CF3 on clean Ru(0001), non-dissociative adsorption, θ = 0.99 nm⁻² by vdW-DF2 (remark: the same calculation in r2SCAN+rVV10 missed its lab check) -> ΔE_ads (negative means binding) -2.06 eV
BF3 adsorbate on clean α-quartz SiO2(0001), siloxane-terminated, non-dissociative adsorption, θ = 0.70 nm⁻² by RPBE-D3//r2SCAN+rVV10 (remark: not checked against measurements) -> ΔE_ads (negative means binding) -0.18 eV
SiH2(NMe2)2 adsorbed on bare Si(100), with buckled dimers (p(2×2)), non-dissociative adsorption, θ = 0.85 nm⁻² by HSE06-D3//r2SCAN+rVV10 (remark: the same calculation in r2SCAN+rVV10 missed its lab check; partly dissociated, with a bond stretched by over 18%) -> ΔE_ads (negative means binding) -2.82 eV
Hf(NMe2)4 adsorbed on bare monoclinic HfO2(-111), non-dissociative adsorption, θ = 0.76 nm⁻² by HSE06-D3//r2SCAN+rVV10 (remark: not checked against measurements) -> ΔE_ads (negative means binding) -4.05 eV
adsorption structure of B2H6 on bare, non-hydroxylated α-Al2O3(0001), non-dissociative adsorption, θ = 0.73 nm⁻² by HSE06-D3//r2SCAN+rVV10 (remark: not checked against measurements) -> ΔE_ads (negative means binding) -0.72 eV